Simulation summary

Formula  Space group  Method  ΔE_f [eV atom⁻¹]
ordered Cs₀.₅Rb₀.₅KAuP  Pm, monoclinic  r2SCAN  -0.58
AlGa₄InN₆  P3m1, trigonal  PET-OMAD-S (machine-learned potential)  -0.61